Calculations on monoclinic Al2Cu8Si (C2/m) with r2SCAN yield a real part of the dielectric function at 633 nm of -8.3 and a dielectric loss factor ε″ at 633 nm wavelength of 12. With r2SCAN, we obtain for cubic CoGaNiSc (F-43m) a real part of the dielectric function at 633 nm of 3.4 and a dielectric loss factor ε″ at 633 nm wavelength of 17. With r2SCAN, we obtain for tetragonal La2Mg3Sr (P4/mmm) a real part of the dielectric function at 633 nm of -5.6 and a dielectric loss factor ε″ at 633 nm wavelength of 15. With r2SCAN, we obtain for hexagonal NiScSn (P-62m) a real part of the dielectric function at 633 nm of 4.1 and a dielectric loss factor ε″ at 633 nm wavelength of 24. Calculations on orthorhombic GePd3Y4 (Pmm2) with r2SCAN yield a real part of the dielectric function at 633 nm of -3.1 and a dielectric loss factor ε″ at 633 nm wavelength of 14. Calculations on orthorhombic NbPtRhTa (Pmmm) with r2SCAN yield a real part of the dielectric function at 633 nm of 0.29 and a dielectric loss factor ε″ at 633 nm wavelength of 37. With r2SCAN+rVV10, we obtain for CaLa2SnN (P4/mmm) a real part of the dielectric function at 633 nm of 8.4 and a dielectric loss factor ε″ at 633 nm wavelength of 10. Calculations on Na3Sr2YbBi3 (Amm2) with r2SCAN+rVV10 yield a real part of the dielectric function at 633 nm of 16 and a dielectric loss factor ε″ at 633 nm wavelength of 4.3. Calculations on tetragonal LaNbRu (P4/nmm) with r2SCAN yield a real part of the dielectric function at 633 nm of 5.4 and a dielectric loss factor ε″ at 633 nm wavelength of 24. Calculations on tetragonal MgPd2Sc (P4/mmm) with r2SCAN yield a real part of the dielectric function at 633 nm of -4.9 and a dielectric loss factor ε″ at 633 nm wavelength of 11. Calculations on monoclinic MoSi2Ti8 (C2/m) with r2SCAN yield a real part of the dielectric function at 633 nm of 0.68 and a dielectric loss factor ε″ at 633 nm wavelength of 23. With r2SCAN, we obtain for rhombohedral B6Si (R-3m) a real part of the dielectric function at 633 nm of 2.7 and a dielectric loss factor ε″ at 633 nm wavelength of 5.4. With r2SCAN, we obtain for Co3NiRh4 (I4/mmm) a real part of the dielectric function at 633 nm of -13 and a dielectric loss factor ε″ at 633 nm wavelength of 29. Calculations on triclinic MoNb4Ta2 (P-1) with r2SCAN yield a real part of the dielectric function at 633 nm of -3.2 and a dielectric loss factor ε″ at 633 nm wavelength of 20. Calculations on orthorhombic Pd5PtSn4 (Immm) with r2SCAN yield a real part of the dielectric function at 633 nm of -0.35 and a dielectric loss factor ε″ at 633 nm wavelength of 18. With r2SCAN, we obtain for rhombohedral BaRh3 (R-3m) a real part of the dielectric function at 633 nm of -6.4 and a dielectric loss factor ε″ at 633 nm wavelength of 22. With r2SCAN, we obtain for Y2PtCu (Pmc21) a real part of the dielectric function at 633 nm of -5.0 and a dielectric loss factor ε″ at 633 nm wavelength of 12. With r2SCAN, we obtain for orthorhombic BaIn2Mg5 (Immm) a real part of the dielectric function at 633 nm of -8.0 and a dielectric loss factor ε″ at 633 nm wavelength of 26. With r2SCAN, we obtain for BaRh2Zn3 (Cmcm) a real part of the dielectric function at 633 nm of -5.9 and a dielectric loss factor ε″ at 633 nm wavelength of 17. With r2SCAN, we obtain for Zr8C4O3 (C2/m) a real part of the dielectric function at 633 nm of -6.7 and a dielectric loss factor ε″ at 633 nm wavelength of 19. Calculations on tetragonal Au4InZr5 (P4/mmm) with r2SCAN yield a real part of the dielectric function at 633 nm of -4.3 and a dielectric loss factor ε″ at 633 nm wavelength of 12. With r2SCAN, we obtain for RuZn2 (I41/amd) a real part of the dielectric function at 633 nm of 4.9 and a dielectric loss factor ε″ at 633 nm wavelength of 16. With r2SCAN, we obtain for monoclinic Cu2P3Sc2 (C2/m) a real part of the dielectric function at 633 nm of 8.6 and a dielectric loss factor ε″ at 633 nm wavelength of 21. Calculations on tetragonal Pd6ScTa (P4/mmm) with r2SCAN yield a real part of the dielectric function at 633 nm of 22 and a dielectric loss factor ε″ at 633 nm wavelength of 39. Calculations on tetragonal AgCl3H4N (P-4m2) with r2SCAN yield a real part of the dielectric function at 633 nm of -0.85 and a dielectric loss factor ε″ at 633 nm wavelength of 1.2. With r2SCAN+rVV10, we obtain for Y3GaTe2 (Immm) a real part of the dielectric function at 633 nm of 3.2 and a dielectric loss factor ε″ at 633 nm wavelength of 9.9. With r2SCAN, we obtain for Hf3Ru2Ag (P4/mmm) a real part of the dielectric function at 633 nm of 1.8 and a dielectric loss factor ε″ at 633 nm wavelength of 20. Calculations on cubic Li7Mg (Fm-3m) with r2SCAN yield a real part of the dielectric function at 633 nm of -10 and a dielectric loss factor ε″ at 633 nm wavelength of 1.9. Calculations on orthorhombic NiY (Cmcm) with r2SCAN yield a real part of the dielectric function at 633 nm of -6.3 and a dielectric loss factor ε″ at 633 nm wavelength of 20. Calculations on trigonal BiLa3Te2 (P-3m1) with r2SCAN+rVV10 yield a real part of the dielectric function at 633 nm of 5.9 and a dielectric loss factor ε″ at 633 nm wavelength of 6.3. Calculations on tetragonal AgAuHf (I4mm) with r2SCAN yield a real part of the dielectric function at 633 nm of 10 and a dielectric loss factor ε″ at 633 nm wavelength of 18. Calculations on BaGaN (Pmma) with r2SCAN+rVV10 yield a real part of the dielectric function at 633 nm of 6.2 and a dielectric loss factor ε″ at 633 nm wavelength of 4.5.